Simulation summary

Task: estimate the HSE06 ΔSCF on r2SCAN geometries result for C on a lattice site adjacent to a Ni interstitial in silicon (Si) (charge 0, atom: C with 4 Si at 2.00 to 2.02 Å, part of the defect) (remark: such values missed their lab check; one k-point can split like atoms by about 0.3 eV).
Answer: C 1s XPS chemical shift vs. C on the Si site (q = 0) -0.13 eV

Task: estimate the r2SCAN ΔSCF on r2SCAN+rVV10 geometries result for a C atom (bonded to H and 2 C, and to Ta of the surface; C-C 1.44 to 1.52 Å, C-surface Ta 2.37 Å; one of 4 alike) of intact adsorbed aniline on bare cubic TaN(100), distorted (coverage 0.65 per nm²) (remark: not checked against measurements; the thin slab distorts; the surface is metastable, as it has a lower form; the slab is probably too thin, so it may be 0.4 eV off).
Answer: C 1s core-level shift relative to C bonded to H and 2 C in gas-phase aniline (heavy-atom neighbors at 1.39 and 1.40 Å), with the work function of the adsorbate-free surface added -2.19 eV, initial-state part of the C 1s shift (relative to C bonded to H and 2 C in gaseous aniline, 1.39 and 1.40 Å from its heavy neighbours, after adding the adsorbate-free surface's work function) 0.16 eV and final-state (screening) part of the C 1s shift (relative to C bonded to H and 2 C in gaseous aniline, 1.39 and 1.40 Å from its heavy neighbours, after adding the adsorbate-free surface's work function) -2.35 eV

Task: estimate the PBEsol ΔSCF on r2SCAN+rVV10 geometries result for a C atom (in C6H18N3Sn; bonded to 3 H and N; one of 6 alike) of reacted Sn(NMe2)4 (split into C6H18N3Sn (on Ti) and C2H6N (on Ti)) on pristine TiN(100) (coverage 0.86 per nm²) (remark: not checked against measurements; other products may be lower; the hole is probably overscreened in this small cell).
Answer: vacuum-referenced C 1s binding-energy shift (using the adsorbate-free surface work function) relative to C bonded to 3 H and N in gaseous Sn(NMe2)4 -2.02 eV

Q: What does PBEsol ΔSCF on r2SCAN+rVV10 geometries give for a C atom (in C5H7O2; bonded to H and 2 C) of reacted acetylacetone (enol) (split into C5H7O2 (on Ga) and H (on O)) on bare (010) β-Ga2O3 (coverage 0.73 per nm²) (remark: not checked against measurements; the surface is metastable, as it has a lower form; other products may be lower)?
A: The C 1s CLS vs. gaseous acetylacetone (C site bonded to H and 2 C) is 0.42 eV.

Q: What does r2SCAN ΔSCF on r2SCAN+rVV10 geometries give for a C atom (in C6H19N2Si, which has no bond to the surface; bonded to 3 H and Si; C-Si 1.85 Å) of reacted SiMe2(NMe2)2 (turned into C6H19N2Si (with H from the slab, with no bond to the surface)) on (001)-oriented anatase TiO2 after surface hydroxylation (4.7 × 10¹⁴ terminal OH groups/cm²) (coverage 0.78 per nm²) (remark: not checked against measurements; the real surface's full reconstruction is left out; other products may be lower)?
A: The ΔBE(C 1s) relative to C bonded to 3 H and 1 Si in Me2Si(NMe2)2(g) is 0.88 eV, the C 1s core-electron binding-energy shift excluding final-state effects, relative to C coordinated by 3 H and Si in gas-phase SiMe₂(NMe₂)₂ is 1.77 eV and the screening contribution to ΔBE(C 1s) relative to C bonded to 3 H and Si in gaseous (CH3)2Si[N(CH3)2]2 is -0.89 eV.

Task: estimate the PBEsol ΔSCF on r2SCAN+rVV10 geometries result for a C atom (in C3H7Cl2Si; bonded to 2 H and 2 C) of the adsorbed product of the step O-H* + Si(nPr)Cl3 → O-Si(nPr)Cl2* + HCl on hydroxylated m-HfO2(-111) with terminal and bridging OH coverages of 2.3 and 2.3 nm⁻² (coverage 0.76 per nm²) (remark: not checked against measurements; the product may have lower forms).
Answer: core-level C 1s binding-energy shift (relative to C bonded to 2 H and 2 C in gaseous Si(nPr)Cl3) -1.70 eV

Task: estimate the HSE06 ΔSCF on r2SCAN+rVV10 geometries result for a C atom (in C4H9AlO; bonded to H, O and 2 C) of the adsorbed product of the step O-AlMe(OiPr)* + H → O-Al(OiPr)(CH2)* + H2 (earlier: AlMe2(OiPr) monomer binds at O-H and loses Me as CH4) on α-cristobalite SiO2(101) surface with 4.9 single silanol groups per nm² (coverage 0.61 per nm²) (remark: not checked against measurements; the product may have lower forms).
Answer: C 1s CLS (zero at C attached to H, O and 2 C in gas-phase Me2AlOiPr) -0.13 eV

Q: What does PBEsol ΔSCF on r2SCAN+rVV10 geometries give for a C atom (in C6H18HfN3; bonded to 3 H and N; C-N 1.45 Å) of the adsorbed product of the step Hf(NMe2)4 → Hf(NMe2)3* + NMe2* on clean (110) surface of molybdenum (coverage 0.89 per nm²) (remark: not checked against measurements; the product may have lower forms; the hole is probably overscreened in this small cell; a charge-transfer final state, so the main line may lie higher)?
A: The C 1s XPS chemical shift vs. C bonded to 3 H and N in tetrakis(dimethylamido)hafnium vapor with the work function of the adsorbate-free surface added is -0.42 eV.

Q: What does r2SCAN ΔSCF on r2SCAN+rVV10 geometries give for a C atom (in C3H8HfN; bonded to 3 H and C) of the adsorbed product of the step O-H* + (O)2Hf(NEtMe)2* → (O)3Hf(NEtMe)* + HNEtMe (earlier: Hf(NEtMe)4 binds at O-H and loses NEtMe as HNEtMe, then the grafted group loses NEtMe as HNEtMe to another O-H) on hydroxylated α-Al2O3(0001), with 15.3 bridging OH per nm² (coverage 0.73 per nm²) (remark: not checked against measurements; the product may have lower forms)?
A: The ΔBE(C 1s) vs. C bonded to 3 H and 1 C in Hf(NEtMe)4(g) is -1.02 eV, the initial-state part of the C 1s shift (relative to C bonded to 3 H and C in gaseous Hf(NEtMe)4) is -0.39 eV and the final-state (screening) part of the C 1s shift (relative to C bonded to 3 H and C in gaseous Hf(NEtMe)4) is -0.63 eV.

Q: What does r2SCAN ΔSCF on r2SCAN+rVV10 geometries give for a C atom (bonded to 2 H and 2 C; one of 2 alike) of intact adsorbed BuSH on clean (0001) surface of ruthenium (coverage 0.99 per nm²) (remark: not checked against measurements; at best metastable, as a reacted form is lower; the hole is probably overscreened in this small cell)?
A: The core-level C 1s binding-energy shift (relative to C bonded to 2 H and 2 C in gaseous BuSH, 1.52 and 1.53 Å from its heavy neighbours, after adding the adsorbate-free surface's work function) is -0.72 eV and the final-state (screening) part of the C 1s shift (relative to C bonded to 2 H and 2 C in gaseous BuSH, 1.52 and 1.53 Å from its heavy neighbours, after adding the adsorbate-free surface's work function) is -1.69 eV.

Task: estimate the HSE06 ΔSCF on r2SCAN+rVV10 geometries result for a C atom (bonded to 2 H, O and C) of intact adsorbed EtOH on bare monoclinic ZrO2(-111) (coverage 0.75 per nm²) (remark: not checked against measurements).
Answer: core-level C 1s binding-energy shift (relative to C bonded to 2 H, O and C in gaseous EtOH) -0.50 eV

Q: What does PBEsol ΔSCF on r2SCAN+rVV10 geometries give for a C atom (bonded to 3 F, and to Cu of the surface) of intact adsorbed CF3 on clean (111) surface of copper (coverage 1.14 per nm²) (remark: not checked against measurements)?
A: The XPS chemical shift of C 1s vs. C bonded to 4 H in CH4(g) (adsorbate-free surface work function added) is 3.12 eV.

Task: estimate the PBEsol ΔSCF on r2SCAN+rVV10 geometries result for a C atom (bonded to H, 2 C and Co; one of 5 alike) of intact adsorbed CoCp(CO)2 on (2×2) phase of fcc-site O on Ir(111) at 1/4 ML coverage (coverage 0.98 per nm²) (remark: not checked against measurements; partly dissociated, with a bond stretched by over 18%; at best metastable, as a reacted form is lower; a bond of the surface opens).
Answer: core-level C 1s binding-energy shift (relative to C bonded to H, 2 C and Co in gaseous CoCp(CO)2, after adding the adsorbate-free surface's work function) -1.31 eV

Task: estimate the PBEsol ΔSCF on r2SCAN+rVV10 geometries result for a C atom (in C10H9Co2O4; bonded to C and 2 Co, and to 2 Ru of the surface) of reacted dicobalt hexacarbonyl tert-butylacetylene (split into C10H9Co2O4 (on Al and Ru), 2 × CO (on Ru) and H (on Ru)) on pristine RuAl(110) (coverage 1.00 per nm²) (remark: not checked against measurements; other products may be lower).
Answer: core-level C 1s binding-energy shift (relative to C bonded to H, C and 2 Co in gaseous CCTBA, after adding the adsorbate-free surface's work function) -1.26 eV

Task: estimate the PBEsol ΔSCF on r2SCAN+rVV10 geometries result for a C atom (in C4F3; bonded to F and C, and to Si of the surface) of reacted hexafluorobutadiene (split into C4F3 (on Si and Ti) and 3 × F (on Ti)) on TiSi2(001) (Strukturbericht C54, clean surface) (coverage 0.64 per nm²) (remark: not checked against measurements; the thin slab distorts; the surface is metastable, as it has a lower form; other products may be lower).
Answer: C 1s binding energy shift with respect to C bound to 2 F and another C in gaseous C4F6 (adsorbate-free surface's work function added) -6.86 eV

Task: estimate the HSE06 ΔSCF on r2SCAN+rVV10 geometries result for a C atom (in C5HF6O2, which has no bond to the surface; bonded to H and 2 C) of reacted hexafluoroacetylacetone (enol) (split into C5HF6O2 (with no bond to the surface) and H (on N)) on amorphous Si3N4 (NH2: 4.3 nm⁻², NH: 4.3 nm⁻²) (coverage 0.86 per nm²) (remark: not checked against measurements; one small patch, and a learned potential made the glass; the surface is metastable, as it has a lower form; other products may be lower).
Answer: C 1s BE shift from C bonded to H and 2 C in Hhfac vapor -3.43 eV

Task: estimate the PBEsol ΔSCF on r2SCAN+rVV10 geometries result for a C atom (in C2H5; bonded to 3 H and C) of reacted AlEt3 (split into C4H10Al (on O) and C2H5 (on Ga)) on bare a-InGaZnO4 surface (coverage 0.86 per nm²) (remark: not checked against measurements; one small patch, and a learned potential made the glass; other products may be lower).
Answer: E_B(C 1s) − E_B(C 1s of C bonded to 3 H and C in gaseous AlEt3) 0.19 eV

Q: What does PBEsol ΔSCF on r2SCAN+rVV10 geometries give for a C atom (in C2H5; bonded to 2 H and C, and to Si of the surface) of reacted AlEt3 (split into C4H10Al (on Ge) and C2H5 (on Si)) on clean Si0.5Ge0.5(100)-p(2×2) with buckled dimers (coverage 0.82 per nm²) (remark: not checked against measurements; one random arrangement of the alloy; other products may be lower)?
A: The C 1s core-level shift vs. C bonded to 2 H, C and Al in gas-phase Al(C2H5)3 is -0.63 eV.

Task: estimate the RPBE ΔSCF on r2SCAN+rVV10 geometries result for a C atom (in C8H13Pt; bonded to 3 C and Pt) of reacted Pt(MeCp)Me3 (split into C8H13Pt (on Si) and CH3 (on Si)) on bare Pnma-NiSi(010) (shortest cell edge along b) (coverage 0.89 per nm²) (remark: not checked against measurements; the thin slab distorts; the surface is metastable, as it has a lower form; other products may be lower; a charge-transfer final state, so the main line may lie higher).
Answer: core-level C 1s binding-energy shift (relative to C bonded to 3 C and Pt in gaseous Pt(MeCp)Me3, after adding the adsorbate-free surface's work function) -0.84 eV

Q: What does PBEsol ΔSCF on r2SCAN+rVV10 geometries give for a C atom (in CH3S; bonded to 3 H and S) of reacted MeSH (split into CH3S (on Co) and H (on Co)) on clean (0001) surface of cobalt (coverage 1.19 per nm²) (remark: not checked against measurements; other products may be lower)?
A: The core-level C 1s binding-energy shift (relative to C bonded to 3 H and S in gaseous MeSH, after adding the adsorbate-free surface's work function) is -1.73 eV.

Q: What does RPBE ΔSCF on r2SCAN+rVV10 geometries give for a C atom (in CF2; bonded to 2 F, and to Ni of the surface) of reacted CF3 (split into CF2 (on Ni) and F (on Al)) on pristine NiAl(110) (coverage 1.08 per nm²) (remark: not checked against measurements; other products may be lower)?
A: The XPS chemical shift of C 1s vs. C bonded to 4 H in CH4(g) (adsorbate-free surface work function added) is 0.91 eV.

Q: What does PBEsol ΔSCF on r2SCAN+rVV10 geometries give for a C atom (in C5H7O2; bonded to O and 2 C; one of 2 alike) of reacted acetylacetone (enol) (split into C5H7O2 (on Zn) and H (on O)) on hydroxylated w-ZnO(0001) with a bridging OH coverage of 5.6 nm⁻² (coverage 0.92 per nm²) (remark: not checked against measurements; the slab has an unscreened polarization field; other products may be lower; less sure, as electrons probably drifted into a level that the hole pulls down)?
A: The shift in carbon 1s binding energy from that of carbon bonded to O and 2 C in gaseous acetylacetone at heavy-atom distances of 1.25, 1.43 and 1.50 Å is -2.51 eV.

Task: estimate the r2SCAN ΔSCF on r2SCAN+rVV10 geometries result for a C atom (in C9H24HfN3; bonded to 3 H and C; one of 3 alike) of the adsorbed product of the step Ge-H* + Hf(NEtMe)4 → Ge-Hf(NEtMe)3* + HNEtMe on germanium (100) surface in the 2×1 reconstruction with one hydrogen atom bonded to each dimer atom (coverage 0.78 per nm²) (remark: not checked against measurements; the product may have lower forms).
Answer: ΔBE(C 1s) vs. C bonded to 3 H and 1 C in Hf(NEtMe)4(g) -0.15 eV, initial-state part of the C 1s shift (relative to C bonded to 3 H and C in gaseous Hf(NEtMe)4) 0.83 eV and final-state (screening) part of the C 1s shift (relative to C bonded to 3 H and C in gaseous Hf(NEtMe)4) -0.98 eV

Task: estimate the PBEsol ΔSCF on r2SCAN geometries result for a substitutional C impurity at the S site adjacent to a H interstitial in 2H-molybdenum disulfide (P63/mmc) (2H polytype, at the measured lattice, charge -1, atom: C with 1 H at 1.09 Å and 3 Mo at 2.11 Å, part of the defect) (remark: such values missed their lab check).
Answer: C 1s XPS chemical shift vs. C on the S site (q = -2) 0.84 eV